DFT results

formula, symmetry, system, functional, remark, result
the reaction CCCHCHCHCO* → CCHCHCHCC* + O* on Cu(111), -, -, optB88-vdW//rev-vdW-DF2, the same calculation in rev-vdW-DF2 missed its lab check, activation barrier from the adsorbed reactant 1.23 eV
amorphous SiO2 with 4.1 OH per nm², -, "etch step (*O)2Si(OH)2 + HCl(g) → (*O)2SiCl(OH) + H2O(g) (HCl replacing OH), at a site where one Si atom starts bonded to O at 1.60, O at 1.63, O at 1.64, O at 1.64 Å, 1.45 nm² cell", transition-state theory on ωB97M-V//r2SCAN+rVV10, "r2SCAN+rVV10 missed its lab check on barriers; one patch of a glass that a learned potential made; one site of one small amorphous model; the surface is metastable, as it has a lower form", "log10 of the rate of crossing the barrier in s⁻¹ (from the gas at 1 Torr, per free site, 25 °C) -8.3; log10 of the rate of crossing the barrier in s⁻¹ (from the gas at 1 Torr, per free site, 250 °C) -3.7; log10 of the rate of crossing the barrier in s⁻¹ (from the gas at 1 Torr, per free site, 600 °C) -1.2; log10 of the rate constant of crossing the barrier in s⁻¹ (from the adsorbed state, 25 °C) -3.0; log10 of the rate constant of crossing the barrier in s⁻¹ (from the adsorbed state, 250 °C) 3.4; log10 of the rate constant of crossing the barrier in s⁻¹ (from the adsorbed state, 600 °C) 6.8"
"amorphous Si3N4 (NH2: 4.3 nm⁻², NH: 4.3 nm⁻²)", -, "O atom (bonded to Ru) of intact adsorbed RuO4, surface concentration Γ = 0.86 nm⁻²", r2SCAN+rVV10, "one small patch, and a learned potential made the glass; the surface is metastable, as it has a lower form; a bond of the surface opens", bond length O-Ru 1.74 Å; height above the adsorbate-free surface's top heavy atom 1.8 Å
AlN(0001) with a 3:4 ratio of adsorbed F to top-layer Al, -, "Cl atom (bonded to Hf; one of 2 alike) of intact adsorbed HfCl4, surface concentration Γ = 1.00 nm⁻²", HSE06 ΔSCF on r2SCAN+rVV10 geometries, "its lab check passed, but had no case like this; the slab has an unscreened polarization field; the slab's own field lowers the top's lines by roughly 0.55 eV against the substrate's; a bond of the surface opens", "core-level Cl 2p3/2 binding energy (from the vacuum level of the adsorbate-free surface, calibrated to one measured line) 204.83 eV"
process RuCl(NH2)(g) + e⁻ → Ru(NH2)(g) + Cl⁺(g) + 2e⁻, -, -, ωB97M-V//ωB97X-D3(BJ), not checked against measurements, thermochemical threshold energy at 0 K 17.02 eV
amorphous form of InGaZnO4, -, "O atom (bonded to 2 Ga and 1 Zn; 3.23 Å from the defect) at interstitial H (charge -1; as a hydroxyl; nearest metals Ga at 2.3 Å, Ga at 2.5 Å, Zn at 2.8 Å, In at 2.9 Å and In at 3.0 Å)", LAK on r2SCAN geometries, "such values missed their lab check; a learned potential made the glass; it may ionize in a larger cell; metals trap two of the electrons, and in HSE06 such forms are almost never as stable as charge +1; includes a lasting rearrangement of the glass", quadrupole coupling C_Q of ¹⁷O -3.45 MHz
the reaction AlH2(Cp)* → AlH(Cp)* + H* on Al/Ni-terminated NiAl(110), -, -, optB88-vdW//rev-vdW-DF2, "the same calculation in rev-vdW-DF2 missed its lab check; no saddle, as the path falls straight to the products", energy of the proposed path's top above the adsorbed reactant 0.02 eV; energy of the proposed path's top relative to the gas-phase reactant -1.92 eV
the fcc Cu(111) / CsCl-type RuAl(110) junction, -, "listed from the bottom up, matched at 18:8 surface cells, strained by up to 1.3%, close-packed rows parallel", PBEsol + Landauer transport, the same calculation in r2SCAN missed its lab check on sharp joins of pure metals; an idealized interface; its magnetic state is unsure, specific resistance of one spin channel alone (spin up) 2.01 fΩ m²; specific resistance of one spin channel alone (spin down) 2.01 fΩ m²
V_S defect in a suspended 1T-ZrS2 monolayer, -, -, HSE06, depends on the cell's size; not checked against measurements, formation energy when neutral (from α-S) 3.41 eV; formation energy when neutral (Zr-rich) 0.76 eV; formation energy when neutral (S-rich) 3.41 eV
"antipolar Pbca phase of Hf0.5Zr0.5O2 with 12.5% of the cations replaced by La, another 6.25% by Ce and 3.12% of the O atoms removed for charge compensation", -, "fully relaxed, single Hf13Zr13La4Ce2O62 SQS", LDA, not checked against measurements; the antipolar phase is strongly distorted, shortest edge of the pseudocubic cell 5.103 Å; middle edge of the pseudocubic cell 5.127 Å; longest edge of the pseudocubic cell 5.214 Å
clean Ru(0001) surface, -, "(ethylcyclopentadienyl)(pyrrolyl)ruthenium adsorbed on a full inhibitor layer of bis(dimethylamino)dimethylsilane (bound by SiMe2(NMe2)2 → SiC6H17N2* + ½ H2; 1.9 per nm²), less one molecule per cell,, 1.57 nm² supercell", r2SCAN+rVV10, not checked against measurements, molecular adsorption energy (negative if bound) -1.56 eV
H2S adsorbed on bare In0.5Ga0.5As(110), -, "coverage 0.69 per nm², intact", r2SCAN+rVV10, the alloy is an ordered stand-in, net Bader charge on the adsorbate 0.04 e; vacuum level shift on adsorption -0.16 eV
monoclinic hafnium oxide, P21/c, "N_i-N_i pair, charge +1, spin 1/2, about C1 symmetry, nucleus: Hf with 7 O at 2.05 to 2.36 Å and 1 N at 2.31 Å, 3.35 Å from the atom with the most spin", r2SCAN on HSE06 geometries, this charge is never the stable one, net spin on the atom (in its Voronoi cell) 0.012 electrons
aqueous cleavage of the As-O bond of As(OH)2-OAs(OH)2 (a cluster model of the native oxide of a III-V compound of As) by OH⁻, -, "3 further explicit waters, etchant at 1 mol/L, a second alternative to the lowest path found, dissociative path", ωB97M-V/SMD//B3LYP-D4, "this method missed its lab check; rough, as a constrained structure stands in for a saddle", Gibbs energy barrier at 25 °C (largest rise from the reactants or any minimum reached first) 66.2 kJ/mol
gaseous WCl2, -, name: tungsten dichloride, CCSD(T)//ωB97X-D3(BJ), not checked against measurements; a ground state's spin is unsure, vertical ionization energy 8.21 eV; adiabatic ionization energy 7.98 eV; vertical electron affinity 1.82 eV; adiabatic electron affinity 2.07 eV; anion vertical detachment energy 2.07 eV
Co(0001) clean surface, -, "reaction Ru(dmbd)(CO)3 → Ru(dmbd)(CO)2* + CO* (dissociative adsorption; dmbd = 2,3-dimethylbutadiene), 0.84 nm² surface cell", transition-state theory on rev-vdW-DF2//r2SCAN+rVV10, r2SCAN+rVV10 missed its lab check on barriers, "log10 of the rate constant of crossing the barrier in s⁻¹ (from the adsorbed state, 100 °C) 11.7; log10 of the rate constant of crossing the barrier in s⁻¹ (from the adsorbed state, 200 °C) 12.0"